{"formula": "Co2 O4 Pt1 Sn1", "sg": "C2/m, monoclinic", "xc": "DFT-PBEsol", "formation enthalpy [eV/atom]": -1.05}
{"formula": "As1 Ga2 Sb1 Se3 Te3", "case": "nanosheet", "xc": "PET-MAD-S 1.6 (machine-learned potential)", "formation enthalpy [eV/atom]": -0.24}
{"formula": "Cu1 F8 Mn1 Rb4", "sg": "I4/mcm, tetragonal", "xc": "PBE+U", "formation enthalpy [eV/atom]": -2.77}
{"formula": "Cd1 Cu1 O2", "sg": "P-4m2, tetragonal", "xc": "DFT-PBEsol", "formation enthalpy [eV/atom]": -0.78}
{"formula": "C1 Hf1 N2 Ti2", "sg": "I4mm, tetragonal", "xc": "DFT-PBE", "formation enthalpy [eV/atom]": -1.49}
{"formula": "Cd1 Pb1 Se1 Te1", "sg": "P3m1, trigonal", "xc": "PET-OMAD-S (machine-learned potential)", "formation enthalpy [eV/atom]": -0.30}
{"formula": "Hg1 Mn1 Te2", "sg": "Pmmm, orthorhombic", "xc": "DFT-PBE", "remark": "doubtful: it includes the strain energy of another functional's geometry", "formation enthalpy [eV/atom]": 0.02}
{"formula": "Co9 Mo1 V2", "sg": "R3m, rhombohedral", "xc": "DFT-PBE", "formation enthalpy [eV/atom]": -0.13}
{"formula": "Ba2FeTaO6 (barium iron tantalate)", "sg": "P4/mmm, tetragonal", "xc": "LAK", "remark": "not the ground state; doubtful: it includes the strain energy of another functional's geometry", "formation enthalpy [eV/atom]": -2.95}
{"formula": "AlBNP", "sg": "R3m", "xc": "PET-MAD-S 1.6 (machine-learned potential)", "formation enthalpy [eV/atom]": -0.46}
{"formula": "Nb1 Si8 Ti2 V1", "sg": "Pmm2, orthorhombic", "xc": "PET-OMat-S (machine-learned potential)", "formation enthalpy [eV/atom]": -0.46}
{"formula": "VNb2TaSi4", "sg": "Pmm2", "xc": "PET-MAD-S 1.6 (machine-learned potential)", "remark": "doubtful: it relaxed to a cell whose proportions differ from the given one's by over 8%", "formation enthalpy [eV/atom]": -0.29}
{"formula": "TaCrAl10", "sg": "P312", "xc": "DFT-PBE", "remark": "doubtful: it includes the strain energy of another functional's geometry", "formation enthalpy [eV/atom]": -0.14}
{"formula": "Cs2 F6 In1 Sc1", "sg": "Fm-3m, cubic", "xc": "DFT-PBE", "formation enthalpy [eV/atom]": -3.06}
{"formula": "As1 Co2 P1 Se6", "sg": "Cm, monoclinic", "xc": "TPSS", "remark": "doubtful: it includes the strain energy of another functional's geometry", "formation enthalpy [eV/atom]": -0.20}
{"formula": "Ge3Si3N8", "sg": "R-3m", "xc": "PET-OMAD-S (machine-learned potential)", "formation enthalpy [eV/atom]": -0.69}
{"formula": "GeO2", "sg": "C2221", "xc": "DFT-PBE", "formation enthalpy [eV/atom]": -1.59, "lab value": "GeO2 (hexagonal, P3121): formation enthalpy = -132.2 kcal/mol (298 K)"}
{"formula": "Cu1 Ga1 S1 Se1", "sg": "Cc, monoclinic", "xc": "PET-OMat-S (machine-learned potential)", "formation enthalpy [eV/atom]": -0.52}
{"formula": "ordered Sc0.75Al0.25N", "sg": "P21/m, monoclinic", "xc": "DFT (LDA)", "remark": "doubtful: it includes the strain energy of another functional's geometry", "formation enthalpy [eV/atom]": -2.07}
{"formula": "Li1 Pt7", "sg": "Fm-3m, cubic", "xc": "DFT-PBE", "remark": "doubtful: it includes the strain energy of another functional's geometry", "formation enthalpy [eV/atom]": -0.24}
{"formula": "ordered SrHf0.5Zr0.5O3", "sg": "P4/mmm, tetragonal", "xc": "vdW-DF-C09", "formation enthalpy [eV/atom]": -3.73}
{"formula": "CdZnH4", "sg": "Cmmm", "xc": "DFT-PBE", "formation enthalpy [eV/atom]": 0.28}
{"formula": "Cs1 F6 Rb1 Sn1", "sg": "P3m1, trigonal", "xc": "DFT-PBEsol", "formation enthalpy [eV/atom]": -2.77}
{"formula": "As1 I1 Pb1 Sr1", "sg": "Pmm2, orthorhombic", "xc": "DFT (LDA)", "remark": "doubtful: it includes the strain energy of another functional's geometry", "formation enthalpy [eV/atom]": -0.69}
{"formula": "Cd3Ga2SnO8", "sg": "Cm", "xc": "MACE-MPA-0 (machine-learned potential)", "formation enthalpy [eV/atom]": -1.59}
{"formula": "N3 Sc2 Y1", "sg": "C2/m, monoclinic", "case": "C2/m chemical order, 50% hetero-pairs", "xc": "DFT-r2SCAN", "remark": "doubtful: it includes the strain energy of another functional's geometry", "formation enthalpy [eV/atom]": -2.09}
{"formula": "Co3 Ni4 Si4", "sg": "P3m1, trigonal", "xc": "DFT (LDA)", "formation enthalpy [eV/atom]": -0.53}
{"formula": "SrSnBi2", "sg": "I4/mmm", "xc": "DFT-PBEsol", "formation enthalpy [eV/atom]": -0.43}
{"formula": "VSTe", "sg": "P-3m1", "xc": "PBE+D3(BJ)", "formation enthalpy [eV/atom]": -0.63}
{"formula": "ZnO (zinc(II) oxide)", "xc": "MACE-MPA-0 (machine-learned potential)", "formation enthalpy [eV/atom]": -1.57, "lab value": "formation enthalpy = -350.5 kJ/mol (wurtzite, 298.15 K)"}
{"formula": "Au2 S4 Sr1", "sg": "I41/a, tetragonal", "xc": "DFT (LDA)", "formation enthalpy [eV/atom]": -0.79}
{"formula": "PbHfO3", "sg": "P4mm", "xc": "revPBE", "remark": "doubtful: it includes the strain energy of another functional's geometry", "formation enthalpy [eV/atom]": -2.36}